{"formula": "orthorhombic ordered TiI0.5Br0.5Cl", "sg": "Pmn21", "xc": "r2SCAN+U+rVV10", "sizes of spin moments (with spin-orbit coupling, Ti) [μB]": 1.55}
{"formula": "CePdSn", "sg": "Pnma", "xc": "r²SCAN", "sizes of spin moments (with spin-orbit coupling, Ce) [μB]": 0.95}
{"formula": "hexagonal Mn6ScSn6", "sg": "P6/mmm", "xc": "r²SCAN", "sizes of spin moments (with spin-orbit coupling, Mn) [μB]": 3.50}
{"formula": "monoclinic Cr2Hg2S6Ta", "sg": "C2/m", "xc": "r2SCAN+rVV10", "sizes of spin moments (with spin-orbit coupling, Cr) [μB]": 2.49}
{"formula": "monoclinic Lu3O10U2", "sg": "C2/m", "xc": "r2SCAN+U", "sizes of spin moments (with spin-orbit coupling, U) [μB]": 0.45, "net spin moment (with spin-orbit coupling) [μB per formula unit]": 0.87}
{"formula": "orthorhombic CrGeHf", "sg": "Pnma", "xc": "r²SCAN", "sizes of spin moments (with spin-orbit coupling, Cr) [μB]": 2.82}
{"formula": "cubic Cu3MoTe4", "sg": "P-43m", "xc": "r2SCAN+rVV10", "sizes of spin moments (with spin-orbit coupling, Mo) [μB]": 0.77, "net spin moment (with spin-orbit coupling) [μB per formula unit]": 1.00}
{"formula": "trigonal FeHgO6Pu", "sg": "P-31c", "xc": "r2SCAN+U", "sizes of spin moments (with spin-orbit coupling, Fe) [μB]": 3.93, "sizes of spin moments (with spin-orbit coupling, Pu) [μB]": 1.16, "net spin moment (with spin-orbit coupling) [μB per formula unit]": 5.94}
{"formula": "tetragonal CePt6Th", "sg": "P4/mmm", "xc": "r²SCAN", "sizes of spin moments (with spin-orbit coupling, Ce) [μB]": 0.39}
{"formula": "Gd3CI3", "sg": "P21/m", "xc": "r2SCAN+rVV10", "sizes of spin moments (with spin-orbit coupling, Gd) [μB]": 7.00, "sizes of spin moments (with spin-orbit coupling, C) [μB]": 0.16}
{"formula": "tetragonal Cl4F2K2Re", "sg": "I4/mmm", "xc": "r2SCAN+rVV10", "sizes of spin moments (with spin-orbit coupling, Re) [μB]": 1.32}
{"formula": "rhombohedral Au2Ti3V3", "sg": "R32", "xc": "r²SCAN", "sizes of spin moments (with spin-orbit coupling, V) [μB]": 1.47}
{"formula": "trigonal Ce2RaS3", "sg": "P-3m1", "xc": "r2SCAN+rVV10", "sizes of spin moments (with spin-orbit coupling, Ce) [μB]": 1.02}
{"formula": "LiBa3PtO6", "sg": "R-3c", "xc": "r²SCAN", "sizes of spin moments (with spin-orbit coupling, Pt) [μB]": 0.18, "net spin moment (with spin-orbit coupling) [μB per formula unit]": 0.55}
{"formula": "CaNpZrO6", "sg": "P-31c", "xc": "r2SCAN+U", "sizes of spin moments (with spin-orbit coupling, Np) [μB]": 0.96, "net spin moment (with spin-orbit coupling) [μB per formula unit]": 0.94}
{"formula": "orthorhombic CsCuNpS3", "sg": "Cmcm", "xc": "r2SCAN+rVV10", "sizes of spin moments (with spin-orbit coupling, Np) [μB]": 2.81, "net spin moment (with spin-orbit coupling) [μB per formula unit]": 2.88}
{"formula": "tetragonal Mn2O7RaY2", "sg": "I4/mmm", "xc": "r2SCAN+U", "sizes of spin moments (with spin-orbit coupling, Mn) [μB]": 3.48, "net spin moment (with spin-orbit coupling) [μB per formula unit]": 8.00}
{"formula": "trigonal InIrO6Sc", "sg": "P-31c", "xc": "r²SCAN", "sizes of spin moments (with spin-orbit coupling, Ir) [μB]": 1.00, "sizes of spin moments (with spin-orbit coupling, O) [μB]": 0.16}
{"formula": "tetragonal Fe2PtW", "sg": "P4/mmm", "xc": "r²SCAN", "sizes of spin moments (with spin-orbit coupling, Fe) [μB]": 2.47}
{"formula": "monoclinic F7K2Pu", "sg": "C2/c", "xc": "r2SCAN+U", "sizes of spin moments (with spin-orbit coupling, Pu) [μB]": 2.56, "net spin moment (with spin-orbit coupling) [μB per formula unit]": 2.84}
{"formula": "PuFeZn2H8", "sg": "P-3m1", "xc": "r²SCAN", "sizes of spin moments (with spin-orbit coupling, Pu) [μB]": 4.57, "sizes of spin moments (with spin-orbit coupling, Fe) [μB]": 0.37, "net spin moment (with spin-orbit coupling) [μB per formula unit]": 5.83}
{"formula": "monoclinic MnO3Pb", "sg": "P2/c", "xc": "r2SCAN+U+rVV10", "sizes of spin moments (with spin-orbit coupling, Mn) [μB]": 2.80, "net spin moment (with spin-orbit coupling) [μB per formula unit]": 3.00}
{"formula": "U6Fe16Si7C", "sg": "Fm-3m", "xc": "r²SCAN", "sizes of spin moments (with spin-orbit coupling, U) [μB]": 1.62, "sizes of spin moments (with spin-orbit coupling, C) [μB]": 0.24, "net spin moment (with spin-orbit coupling) [μB per formula unit]": 22.89}
{"formula": "hexagonal AsPtYb", "sg": "P63/mmc", "xc": "r²SCAN", "sizes of spin moments (with spin-orbit coupling, Yb) [μB]": 0.22}
{"formula": "monoclinic Ba2Cu2Te5U", "sg": "C2/m", "xc": "r2SCAN+rVV10", "sizes of spin moments (with spin-orbit coupling, U) [μB]": 2.08}
{"formula": "KLiPuCl5", "sg": "C2/c", "xc": "r2SCAN+U", "sizes of spin moments (with spin-orbit coupling, Pu) [μB]": 4.56, "net spin moment (with spin-orbit coupling) [μB per formula unit]": 4.86}
{"formula": "KCuOsCl6", "sg": "C2", "xc": "r2SCAN+rVV10", "sizes of spin moments (with spin-orbit coupling, Cu) [μB]": 0.39, "sizes of spin moments (with spin-orbit coupling, Os) [μB]": 0.79, "net spin moment (with spin-orbit coupling) [μB per formula unit]": 1.88}
{"formula": "monoclinic O4TaYb", "sg": "P2/c", "xc": "r²SCAN", "sizes of spin moments (with spin-orbit coupling, Yb) [μB]": 0.87, "net spin moment (with spin-orbit coupling) [μB per formula unit]": 0.92}
{"formula": "rhombohedral NU", "sg": "R-3m", "xc": "r²SCAN", "sizes of spin moments (with spin-orbit coupling, U) [μB]": 1.39}
{"formula": "tetragonal FePd2Pt", "sg": "P4/mmm", "xc": "r²SCAN", "sizes of spin moments (with spin-orbit coupling, Fe) [μB]": 3.55, "sizes of spin moments (with spin-orbit coupling, Pd) [μB]": 0.36, "sizes of spin moments (with spin-orbit coupling, Pt) [μB]": 0.42, "net spin moment (with spin-orbit coupling) [μB per formula unit]": 4.53}
{"formula": "orthorhombic CaO3Os", "sg": "Pnma", "xc": "r²SCAN", "sizes of spin moments (with spin-orbit coupling, Os) [μB]": 0.85}
{"formula": "tetragonal CrNPtV2", "sg": "P4/mmm", "xc": "r²SCAN", "sizes of spin moments (with spin-orbit coupling, V) [μB]": 0.96, "sizes of spin moments (with spin-orbit coupling, Cr) [μB]": 2.13}